Simulation summary

formula, functional, remark, band offset VBM(film) − VBM(substrate) [eV], band offset CBM(film) − CBM(substrate) [eV]
SrN2O6(100)/CaGeN2(001) stack, r2SCAN+rVV10 with HSE06 band edges, -, -3.74, -1.97
GaAs(111)B/RuGa2(001) stack, r2SCAN+rVV10 with HSE06 band edges, -, -0.79, -0.07
K2O(111)/BaO2(001) stack, r2SCAN+rVV10 with HSE06 band edges, -, 2.62, 1.98
"CdSnP2(100)/InGaAs2(001) [zincblende (100)] stack, fit 3", r2SCAN+rVV10 with dielectric-dependent hybrid r2SCAN band edges, not checked against measurements, -0.39, 0.31